DFT results

TiFe2Rh in F-43m, (110) surface plane, 4.2-Å-thick slab; SCAN+rVV10 (remark: doubtful); magnetic moment per atom 1.22 Bohr magnetons per atom
Mn in Pm-3n, (001) surface plane, 11.5-Å-thick slab; GGA-PBEsol (remark: doubtful); magnetic moment per atom 0.11 Bohr magnetons per atom